Calculated properties

CoAl (Pm-3m), free-standing 0.66 nm diameter [110] nanowire, 12 atoms per repeat, as Al6Co6 by GGA-PBEsol -> maximum magnetic moment per atomic site 1.31 μB, algebraically smallest magnetic moment on any atom (largest moment defined as positive) -0.03 μB, Σμ_i over all atoms in the 12-atom cell 4.95 μB
4H-SiC, Cl_C-V_Si complex, 4H polytype, charge +2, spin 3/2, on the hexagonal site of Si and the quasi-cubic site of C, about Cs symmetry, nucleus: C with 4 Si at 1.88 to 1.89 Å, 2.9 Å from the atom with the most spin, mean of 3 alike by r2SCAN on HSE06 geometries (remark: a state with opposed spins is lower; the ground state is unsure) -> spin density integrated over the atom's Voronoi cell 0.044 electrons
gaseous ZnCl2(SMe2), name: dichloro(dimethyl sulfide)zinc by ωB97X-D3(BJ) -> zero-point vibrational energy 2.191 eV
the reaction RuOF* → RuF* + O* on Ru(0001) by harmonic transition-state theory on optB88-vdW//rev-vdW-DF2 (remark: the same calculation in rev-vdW-DF2 missed its lab check on barriers) -> log10 of the forward rate coefficient in s⁻¹ at 200 °C 10.2, log10 of the forward rate coefficient in s⁻¹ at 300 °C 10.6, log10 of the forward rate coefficient in s⁻¹ at 400 °C 11.0, log10 k_b (s⁻¹ per site, unit coverages) at 300 °C 4.0